Calculated properties

Q: What does HSE06-D3(BJ)//r2SCAN+rVV10 give for the reaction SiCl3* → SiCl2* + Cl* (decomposition of an adsorbed fragment; the group's Cl moves to a surface Si atom that is two bonds from its site, and its Si atom bonds to a surface Si atom that is two bonds from its site) at the two atoms of one dimer (Si-SiCl3 and Si-Cl) on otherwise clean Si(001)-(2×1) surface (2.36 nm² cell) (remark: not checked against measurements)?
A: The reaction energy (to the product, at the best site found) is -0.73 eV.

Task: estimate the rev-vdW-DF2 result for the reaction cyclo[C(CH(CH3)2)CHCHC(CH3)(O)CHCH]* → cymene* + O* on Ru(10-15) (cymene: p-cymene) (remark: not checked against measurements).
Answer: reaction energy (each species adsorbed separately) -1.36 eV

Task: estimate the optB88-vdW//rev-vdW-DF2 result for the reaction Rh(cyclo[CCHCHCHCH])(CO)2* → Rh(CO)2* + cyclo[CCHCHCHCH]* on Si-terminated MnP-type RhSi(011) (axes b < a < c) (remark: this method puts whole depositions too far uphill).
Answer: reaction energy (each species adsorbed separately) -0.35 eV

Q: What does optB88-vdW//rev-vdW-DF2 give for SiCl2* → SiCl* + Cl* on Si-terminated TiSi(210) (b < c < a) (remark: not checked against measurements)?
A: The reaction energy (each species adsorbed separately) is -0.06 eV.